## hydroxylated (0001) surface of hexagonal La2O3 with 10.0 OH groups per nm², C atom (bonded to 2 O and C, and to O of the surface) of intact adsorbed acetic acid, coverage = 0.83/nm2
r2SCAN+rVV10 results
remark: one of several forms of this termination; the surface is metastable, as it has a lower form; at best metastable, as a reacted form is lower; a bond of the surface opens
length of the shortest carbon–oxygen bond: 1.33 Å
max. C-O bond distance: 1.37 Å
d_C-C: 1.53 Å
adsorbate–substrate bond distance d(C–O): 1.54 Å
z coordinate relative to the highest non-hydrogen atom of the slab without adsorbate: 1.1 Å

## adsorbate-free Pd(111), C atom (bonded to 2 O and C) of intact adsorbed acetic acid, coverage = 0.95/nm2
r2SCAN+rVV10 results
length of the shortest carbon–oxygen bond: 1.23 Å
max. C-O bond distance: 1.31 Å
d_C-C: 1.49 Å
z coordinate relative to the highest non-hydrogen atom of the slab without adsorbate: 3.1 Å